Task: estimate the LAK ΔSCF on r²SCAN geometries result for an O atom (neighbours Zn at 2.03 Å (which has 5 O), In at 2.04 Å (4 O), In at 2.13 Å (5 O); 2.52 Å from the defect) at an O vacancy (charge +2; the missing O was bonded to 3 In; nearest metals In at 2.2 Å, In at 2.3 Å, In at 2.6 Å, Ga at 3.3 Å and Zn at 3.7 Å) in InGaZnO$_4$ in a low-density amorphous state at 4.75 g/cm³ (remark: not checked against measurements; a learned potential made the glass; includes a lasting rearrangement of the glass; without the cell's charged background, about 0.2 eV higher per unit of positive charge).
Answer: O 1s XPS binding energy shift vs. the mean over O atoms in the defect-free film 0.27 eV